DFT results

According to r²SCAN+D3(BJ), TiBr2 in Cm, #8 has a V/N of 22.6 Å³ per atom.

At the r2SCAN meta-GGA level, LuPtSi in Fdd2, #43 (remark: doubtful: the differences between the cells may be largely numerical noise or rounding) shows an a of 5.684 Å and a b-axis length of 5.685 Å.

According to r2SCAN meta-GGA, Li substituting for Pt in Pt2Al3 in P-3m1 (1 in 12) has an electronic DOS in a window of about ±0.4 eV centered on the Fermi energy of 0.190 states/eV per atom.

At the r2SCAN meta-GGA level, In incorporated on the Sn sublattice (In_Sn) (next to 3 Pd and 3 Rh) in La2Rh3PdSn2 in P3m1, #156 (1 out of 8) shows an electronic DOS in a window of about ±0.4 eV centered on the Fermi energy of 0.560 states/eV per atom.

According to DFT (PBEsol), Li3BrI2 in Imm2, #44 has a formation energy from the elements of -1.46 eV atom⁻¹.

According to r2SCAN meta-GGA, the (11-20) surface of NiTe in R3m (5.2 Å film) has an electronic DOS in a window of about ±0.2 eV centered on the Fermi energy of 0.654 states/eV per atom.

According to HSE06 hybrid DFT, S incorporated on the O sublattice (S_O) (6-fold site) in BaLaFeNbO6 in I-4, #82 (1 out of 24) has a net spin magnetisation per cell of 16 μB and a max. atomic spin moment ms of 3.592 μB.

At the DFT (PBEsol) level, a (100)-oriented CrB-type YGe surface (d_slab = 10.6 Å) shows an electronic DOS in a window of about ±0.2 eV centered on the Fermi energy of 0.755 states/eV per atom.

At the DFT (PBEsol) level, a neutral C vacancy in Zr4AuSnC2 in P-6m2 (32-atom cell, from the pure elements) shows a formation enthalpy of 2.70 eV.

According to DFT (PBEsol), a (11-20)-oriented YMnC2 surface in P63/mmc, #194 (d_slab = 6.7 Å) has a magnetic moment per atom of 0.32 μB per atom.

According to PET-OMAD-S (machine-learned potential), a neutral C vacancy (V_C) in Hf6CN5 in R-3, #148 (vs. pure elements, 48 atoms/cell) has a formation enthalpy of 1.45 eV.

At the r²SCAN+SOC level, Gd2AgZn in P4/mmm shows an electronic DOS in a window of about ±0.2 eV centered on the Fermi energy of 0.704 states/eV per atom, a max. atomic spin moment ms of 6.933 μB and a largest magnitude of the atomic orbital moment μL of 0.014 μB.